Calculated properties

We ran r2SCAN+rVV10//rev-vdW-DF2 on RhCl3(ads) → RhCl2(ads) + Cl(ads) on Rh(111) at a CO precoverage of 9.9 nm⁻² (1.01 nm² surface supercell) (remark: the same calculation in rev-vdW-DF2 missed its lab check on clean surfaces' barriers; the slab's lower magnetic state isn't used) and found that its energy barrier for the surface reaction from the adsorbed initial state is 0.68 eV and its transition-state level on the energy profile, with the gas-phase reactant as zero is -1.78 eV.
When the gas-phase dissociative ionization e⁻ + GaMe3(SMe2) → GaMe2(SMe2)⁺ + CH3 + 2 e⁻ is calculated with CCSD(T)//ωB97X-D3(BJ) (remark: not checked against measurements), the 0 K thermochemical limit for the reaction is 8.26 eV.
We ran DFT-r2SCAN on interfacial B in the Cu(111)/Ti-TiN(111) coincidence interface (Ti-terminated TiN) (substitutional on Cu (1.1 Å from the interface plane, one solute per 0.66 nm²), 4:3 commensurate cells, misorientation 30°, TiN strains -2.4% and -2.4%) (remark: not checked against measurements; an idealized interface, with no sites tried inside the TiN) and found that its solute trapping energy relative to an interstitial site in bulk Cu, negative if trapped is -1.05 eV.
We ran DFT-HSE06 on Sb<sub>Hf</sub> in HfZrO<sub>4</sub> in No. 7 (net spin moment: 1 μB for charge -2, 0 μB for charge -3, metastable defect configuration for charge -2) (remark: one charge is never the lowest (negative U); the same atoms are lower as another defect; such barriers missed their lab check, and real ones can be far lower) and found that its classical e⁻ capture barrier (CCD curve crossing, q<sub>initial</sub> = -2) is 0.00 eV and its electron capture barrier from Marcus theory (initial charge state -2) is 0.00 eV.
We ran DFT-HSE06 on Cu<sub>i</sub> in alpha-Al<sub>2</sub>O<sub>3</sub> (net spin moment: 1 μB for charge 0, 0 μB for charge -1, metastable defect configuration for charge 0) (remark: one charge is never the lowest (negative U); such energies were too low in their lab check) and found that its vertical absorption energy for exciting an electron from the defect at charge -1 to the conduction band is 3.83 eV and its vertical transition energy for radiative hole capture, initial charge state -1 is 4.28 eV.
When the band of the C-H stretch of CH3 bonded to N (the 3rd highest in wavenumber of 3 such; 6 modes per cell) at the reacting site after the step O-H* + Hf(NMe2)4 → O-Hf(NMe2)3* + HNMe2 on MgO(111) bearing 13.1 bridging OH per nm² (computational cell 0.9 nm² in area) is calculated with rev-vdW-DF2 (remark: such values missed their lab check in r2SCAN+rVV10; the product may have lower forms), the harmonic freq. (intensity-weighted avg.) is 2783 cm-1.
When the reaction intermediate for Ge–O bond cleavage by OH⁻ in the GeO<sub>2</sub> cluster model Ge(OH)<sub>3</sub>-OGe(OH)<sub>3</sub> in aqueous solution (1 further explicit water, etchant at 1 mol/L, associative path; at this point: adduct) is calculated with ωB97M-V/SMD//B3LYP-D4, the Wiberg bond order between the central Ge and the leaving O is 0.55, the IAO partial charge of the central Ge is 1.71 e and the IAO charge q(O) of the leaving atom is -0.98 e.
When an O atom (bonded to 3 Ga; 3.84 Å from the defect) at an O vacancy holding one H (charge +1; as H on metal; the missing O was bonded to 3 Ga; nearest metals Ga at 1.7 Å, Ga at 1.9 Å, Ga at 2.3 Å, Ga at 3.0 Å and Ga at 3.7 Å) in Ga<sub>2</sub>O<sub>3</sub> in the amorphous state is calculated with HSE06 on r2SCAN geometries (remark: such values missed their lab check; a learned potential made the glass), the ¹⁷O quadrupole coupling constant (C_Q) is 5.90 MHz.
When the band of the torsion of OH bonded to Si (mixed with the bend of OH bonded to Hf; one mode per cell) at the reacting site after the step O-Hf(C5H5)(NMe2)(OH)* + H2O → O-Hf(C5H5)(OH)2* + HNMe2 (earlier: HfCp(NMe2)3 binds at O-H and loses NMe2 as HNMe2, then H2O replaces the grafted group's NMe2 with OH, releasing HNMe2) on α-cristobalite SiO<sub>2</sub>(101) surface with 4.9 single silanol groups per nm² (computational cell 1.6 nm² in area) is calculated with r2SCAN+rVV10 (remark: not checked against measurements; the product may have lower forms), the IR intensity per cell with the field normal to the surface is 8.2 km/mol.
We ran DD-r2SCAN on a Li<sub>Be</sub>-V<sub>O</sub> pair in bromellite (BeO) (most stable geometry for each charge state) (remark: not checked against measurements) and found that its lowest diagonal component of the elastic dipole tensor in its principal axes, for charge state +1 and a Fermi level at the valence band edge (positive if it swells the crystal) is 7.0 eV, its elastic dipole P<sub>mid</sub> (intermediate eigenvalue, positive for outward expansion of the crystal), charge +1, E<sub>F</sub> = VBM is 11.0 eV and its P<sub>1</sub> in the +1 charge state for E<sub>F</sub> = E<sub>v</sub> (elastic dipole principal values ordered P<sub>1</sub> ≥ P<sub>2</sub> ≥ P<sub>3</sub>, positive for dilatation of the crystal) is 13.1 eV.
We ran binary-encounter-Bethe (BEB) theory on G0W0 levels//ωB97X-D3(BJ) on gaseous SnOF2 (name: difluorooxotin) (remark: not checked against measurements) and found that its total electron impact ionisation cross-section at 100 eV is 7.32 Å², its total electron impact ionisation cross-section at 200 eV is 6.36 Å², its total electron impact ionisation cross-section at 500 eV is 4.03 Å² and its total electron impact ionisation cross-section at 1000 eV is 2.52 Å².
When the reaction N-GaMe2* + NH3 + NH3 → N-GaMe(NH2)* + CH4 + NH3 (co-reactant's ligand exchange; following N-H* + GaMe3 → N-GaMe2* + CH4; the grafted Ga is bonded to one N and one NH2 of the surface) on β-Si3N4(0001) with 6.0 NH2 and 6.0 NH per nm² (1.50 nm² cell) is calculated with rev-vdW-DF2//r2SCAN+rVV10 (remark: r2SCAN+rVV10 missed its lab check on barriers), the E<sub>a</sub> (from the adsorbed state) is 1.55 eV, the energy of the activated complex with the isolated reactants taken as zero is 0.75 eV and the reverse energy barrier from the product state before desorption is 1.73 eV.
We ran r2SCAN+rVV10 on the etch step *GaF + *NH + HF(g) + H2O(g) → *GaF-F + *NH-H + H2O(g) (HF splitting its H-F bond over GaF and NH, with H2O as the proton's relay) on GaN(10-10) surface passivated with one fluorine atom on every top-layer gallium and one hydrogen atom on every top-layer nitrogen (simulation box with 0.99 nm² in-plane area) (remark: the saddle covers only a later part of the step) and found that its Ga-F distance at the transition state (a bond that the reaction forms) is 1.94 Å, its O-H distance at the transition state (a bond that the reaction forms) is 0.97 Å, its N-H distance at the transition state (a bond that the reaction forms) is 1.23 Å, its scissile F–H bond length in the transition structure is 2.36 Å, its scissile O–H bond length in the transition structure is 1.34 Å and its ν<sub>imag</sub>(TS) (lower bound) is 580 cm-1.
We ran r2SCAN+rVV10 on rev-vdW-DF2 geometries on an ordered monolayer of the amine C6H7N (R-NH2 → RNH2*, R = phenyl) on adsorbate-free Al(111) surface (coverage 4.84 molecules nm⁻², 2 per surface cell) (remark: not checked against measurements; a thicker slab binds a little more weakly; not every molecule is bonded to the surface) and found that its ΔE<sub>rxn</sub> per molecule (vs uncoated surface + gas, negative if favourable) is -0.84 eV.
We ran binary-encounter-Bethe (BEB) theory on G0W0 levels//ωB97X-D3(BJ) on gaseous MoF5(NHtBu) (name: (tert-butylamido)pentafluoromolybdenum) (remark: not checked against measurements) and found that its electron-impact ionization rate constant (Maxwellian EEDF, T<sub>e</sub> = 2 eV) is 1.6e-16 m³/s, its electron-impact ionization rate constant (Maxwellian EEDF, T<sub>e</sub> = 3 eV) is 2e-15 m³/s, its electron-impact ionization rate constant (Maxwellian EEDF, T<sub>e</sub> = 5 eV) is 1.8e-14 m³/s and its electron-impact ionization rate constant (Maxwellian EEDF, T<sub>e</sub> = 10 eV) is 1.2e-13 m³/s.
When silicon dangling bond backed by one germanium, one oxygen and one silicon atom near the interface of HfO<sub>2</sub>/SiO<sub>2</sub> on Si<sub>0.5</sub>Ge<sub>0.5</sub>(001) strained to the silicon lattice (0.4 Å into the Si0.5Ge0.5 from interface 4, the lower (001) face of Si0.5Ge0.5 against SiO2, total charge 0, reaction: Si-H + H2O → Si-OH + H2) is calculated with DFT-r2SCAN (remark: one path at one site in one model; not checked against measurements), the E<sub>a</sub> (forward) is 2.39 eV.
We ran r2SCAN on HSE06 geometries on a Mg<sub>Ti</sub>-Mg<sub>Ti</sub> pair in rutile (TiO<sub>2</sub>) (charge -1, spin 1/2, about C1 symmetry, nucleus: O with 1 O at 1.32 Å, 2 Mg at 2.03 to 2.25 Å and 1 Ti at 2.56 Å, 1.32 Å from the atom with the most spin) (remark: this charge is never the stable one) and found that its net spin within the atom's Voronoi cell is 0.427 electrons.
We ran optB88-vdW//rev-vdW-DF2 on the reaction Hf(N(CH3)2)(NH3)(Cp)* → Hf(N(CH3)2)(Cp)* + NH3* on Hf/N-terminated HfN(100) (remark: this method puts whole depositions too far uphill) and found that its Δ<sub>r</sub>E for separately adsorbed species is -0.93 eV.
When the RhF<sub>6</sub>·(CH<sub>3</sub>)<sub>3</sub>CNH<sub>2</sub> adduct preceding gas-phase protolysis to Rh((CH<sub>3</sub>)<sub>3</sub>CNH)F<sub>5</sub> and HF (2S + 1 = 4) is calculated with r2SCAN-D4//ωB97X-D3(BJ) (remark: not checked against measurements), the enthalpy minus the summed enthalpies of the isolated reactants, all at 298 K is -158.4 kJ mol⁻¹.
When In interstitial in a-Y<sub>2</sub>O<sub>3</sub> (net charge +2, Fermi energy at midgap, cell average over ground-state sites) is calculated with DFT-r2SCAN (remark: not checked against measurements; a learned potential made the glass; the glass settled further in some cells), the heat of solution relative to bulk In is 1.14 eV and the formation energy with μ_In set to the energy of an isolated In atom is -1.25 eV.
When Cr migration by the vacancy mechanism in W2C in P-31m (on W's site, paired with a vacancy of W) is calculated with optB86b-vdW on r2SCAN geometries (remark: not checked against measurements), the solute–vacancy binding enthalpy at 0 K (positive when the pair is bound) is 0.14 eV.
We ran DFT-r2SCAN on an In atom (bonded to 6 O; 3.19 Å from the defect) at an O vacancy holding one H (charge -1; as H on metal; the missing O was bonded to 2 In and 1 Ga; nearest metals Ga at 1.6 Å, In at 1.7 Å, In at 2.4 Å, Zn at 3.3 Å and Zn at 3.7 Å) in amorphous indium gallium zinc oxide with an atomic ratio of In:Ga:Zn = 5:1:6 (remark: such values missed their lab check, which had only other elements; a learned potential made the glass; it may ionize in a larger cell; metals trap two of the electrons, and in HSE06 such forms are almost never as stable as charge +1) and found that its QCC C_Q for In-115 is -199 MHz and its electric field gradient asymmetry parameter is 0.86.
When Nb_Si in C54-TiSi<sub>2</sub>(131) (Si/Ti termination, site depth 4.6 Å) (axes chosen so that a < b < c) is calculated with RPBE on rescaled rev-vdW-DF2 geometries (remark: the same calculation in rev-vdW-DF2 missed its lab check on pure metals), the substitution energy E<sub>sub</sub> (Nb on the Si site, elemental solid reference states) is 1.42 eV.
When an extra C atom in amorphous W2N (in one cell, at the highest saddle of the easiest endless path, with nearby atoms W 1.97, W 2.05, W 2.13, W 2.13, W 2.13 Å away, without zero-point energy) is calculated with PBEsol on rescaled r2SCAN geometries (remark: not checked against measurements; the glass itself settled at a site, which makes this unsure; a most stable site has a host atom moved to another place, and a lower one may have been missed; for H in metallic glasses such barriers are mostly above the measured ones; a learned potential made the glass), the diffusion energy barrier is 3.09 eV.